DFT results

Mn3Al2B2 (Cmmm) by r²SCAN => mass density 5.22 g cm⁻³, ΔE vs. competing phases 33 meV per atom, crystal binding energy relative to isolated atoms 4.53 eV per atom, electronic density of states at the Fermi level N(EF) 0.38 per eV per atom
Zn₃SeS₂ (I4̄m2, tetragonal) by r²SCAN => mass density 4.56 g cm⁻³, ΔE vs. competing phases 8 meV per atom, crystal binding energy relative to isolated atoms 3.06 eV per atom
NaMn₅Ir₄As (P4/nmm, tetragonal) by r²SCAN => mass density 11.42 g cm⁻³, ΔE vs. competing phases 21 meV per atom, crystal binding energy relative to isolated atoms 4.92 eV per atom, electronic density of states at the Fermi level N(EF) 0.38 per eV per atom
CsGe (P-43n) by r²SCAN => mass density 4.19 g cm⁻³, ΔE vs. competing phases -163 meV per atom, crystal binding energy relative to isolated atoms 2.60 eV per atom; vs measured: density 4.28 g/cm³ (cubic)
NaZr2NS2 (P-3m1) by r²SCAN => mass density 4.70 g cm⁻³, ΔE vs. competing phases 21 meV per atom, crystal binding energy relative to isolated atoms 5.66 eV per atom, electronic density of states at the Fermi level N(EF) 0.13 per eV per atom
Ba₇Hf₄O₁₅ (I4/mmm, tetragonal) by r2SCAN+rVV10 => mass density 7.54 g cm⁻³, ΔE vs. competing phases 21 meV per atom, crystal binding energy relative to isolated atoms 6.79 eV per atom
BaNi₇Co₂O₁₈ (C2/m, monoclinic) by r2SCAN+U+rVV10 => mass density 4.23 g cm⁻³, ΔE vs. competing phases 104 meV per atom
CsRbNa2HfO4 (Ima2) by r2SCAN+rVV10 => mass density 4.89 g cm⁻³, ΔE vs. competing phases 57 meV per atom, crystal binding energy relative to isolated atoms 4.71 eV per atom
Tc₃As (C2/m, monoclinic) by GGA-PBEsol => mass density 11.03 g cm⁻³, ΔE vs. competing phases 42 meV per atom, electronic density of states at the Fermi level N(EF) 0.64 per eV per atom
ordered Hf₀.₅Ti₀.₅O₂ (P2/c, monoclinic), no spin by r²SCAN => mass density 7.26 g cm⁻³, crystal binding energy relative to isolated atoms 7.28 eV per atom; vs measured: Hf0.5Ti0.5O2 (Pbcn): density 7.21 g/cm³
Ba₆La₂Al₄O₁₅ (Cmc2₁, orthorhombic) by r²SCAN => mass density 5.76 g cm⁻³, crystal binding energy relative to isolated atoms 6.11 eV per atom
Zn₂₆SnTe₂₇ (F4̄3m, cubic), no spin by r2SCAN+rVV10 => mass density 5.63 g cm⁻³, crystal binding energy relative to isolated atoms 2.60 eV per atom
MnHfO₄(AsO₄) (P2₁/m, monoclinic) by r2SCAN+rVV10 => mass density 4.02 g cm⁻³, ΔE vs. competing phases 163 meV per atom, crystal binding energy relative to isolated atoms 5.18 eV per atom
CeTb₃Se₆ (R3, rhombohedral) by r²SCAN => mass density 6.05 g cm⁻³, ΔE vs. competing phases 37 meV per atom
LiCa₆LaTi₈O₂₄ (Pm, monoclinic) by r²SCAN => mass density 4.25 g cm⁻³, crystal binding energy relative to isolated atoms 6.51 eV per atom
BaSrPt (R3̄m, rhombohedral) by vdW-DF-cx => mass density 6.83 g cm⁻³, electronic density of states at the Fermi level N(EF) 0.342 per eV per atom
Ca₁₆CuTi₁₅O₄₈ (P1̄, triclinic) by r2SCANh => mass density 4.12 g cm⁻³, ΔE vs. competing phases 19 meV per atom
La₃CSb (P4/mbm, tetragonal) by r²SCAN => mass density 6.54 g cm⁻³, ΔE vs. competing phases 49 meV per atom, crystal binding energy relative to isolated atoms 5.11 eV per atom, electronic density of states at the Fermi level N(EF) 0.73 per eV per atom
half-Heusler HfIrAs by r²SCAN => mass density 13.10 g cm⁻³, ΔE vs. competing phases -53 meV per atom, crystal binding energy relative to isolated atoms 6.48 eV per atom
Sm₂Sc₂SnSiO (C2/m, monoclinic) by r²SCAN => mass density 6.11 g cm⁻³, ΔE vs. competing phases 2 meV per atom, electronic density of states at the Fermi level N(EF) 0.42 per eV per atom
NaLiPtCuSn2 (P21/c) by r²SCAN => mass density 7.22 g cm⁻³, ΔE vs. competing phases 106 meV per atom, crystal binding energy relative to isolated atoms 3.46 eV per atom, electronic density of states at the Fermi level N(EF) 0.35 per eV per atom
K₄Ba₄Bi₄HfSn₃O₂₄ (I4̄2m, tetragonal) by r²SCAN => mass density 7.12 g cm⁻³, ΔE vs. competing phases 33 meV per atom, crystal binding energy relative to isolated atoms 4.62 eV per atom
Pd₅Pb (P6/mmm, hexagonal) by r²SCAN => mass density 11.47 g cm⁻³, ΔE vs. competing phases 208 meV per atom, crystal binding energy relative to isolated atoms 3.89 eV per atom, electronic density of states at the Fermi level N(EF) 0.86 per eV per atom
Ta₃Ru₈Al₃Sn₂ (Pm3̄m, cubic) by r²SCAN => mass density 11.61 g cm⁻³, ΔE vs. competing phases 24 meV per atom, crystal binding energy relative to isolated atoms 6.35 eV per atom, electronic density of states at the Fermi level N(EF) 0.02 per eV per atom
gillespite I (BaFeSi₄O₁₀) by r2SCAN+U => mass density 3.35 g cm⁻³, ΔE vs. competing phases -1 meV per atom; vs measured: density 3.4 g/cm³ (gillespite, X-ray density)
CsBa₄Sr₂TiRu₄O₁₈ (P3̄m1, trigonal) by r2SCAN+rVV10 => mass density 5.81 g cm⁻³, ΔE vs. competing phases 47 meV per atom, crystal binding energy relative to isolated atoms 5.55 eV per atom, electronic density of states at the Fermi level N(EF) 0.10 per eV per atom
Co(IO₃)₂ (cobalt(II) iodate) (P3, trigonal) by r2SCAN+U => mass density 5.22 g cm⁻³, ΔE vs. competing phases 17 meV per atom; vs measured: Co(IO3)2 (phase not stated): density 5.09 g/cm³ (298 K)
Cd₄Ti₈N₇ (P4mm, tetragonal) by r²SCAN => mass density 6.47 g cm⁻³, ΔE vs. competing phases 87 meV per atom, crystal binding energy relative to isolated atoms 5.36 eV per atom, electronic density of states at the Fermi level N(EF) 0.40 per eV per atom
Li₆Zn₆SbO₄(AsO₄)₅ (P1, triclinic) by r²SCAN => mass density 4.01 g cm⁻³, ΔE vs. competing phases 30 meV per atom, crystal binding energy relative to isolated atoms 4.21 eV per atom
Na2SrV4O12 (P4/nbm) by r²SCAN => mass density 3.17 g cm⁻³, ΔE vs. competing phases -9 meV per atom, crystal binding energy relative to isolated atoms 5.65 eV per atom
Mg6Cu16Si7 (Fm-3m) by GGA-PBEsol => mass density 5.85 g cm⁻³, ΔE vs. competing phases -22 meV per atom, electronic density of states at the Fermi level N(EF) 0.20 per eV per atom; vs measured: density 5.57 g/cm³ (Th6Mn23 type)
Sr16Ca7NiTiW7O48 (P1) by r2SCANh => mass density 5.86 g cm⁻³, ΔE vs. competing phases 33 meV per atom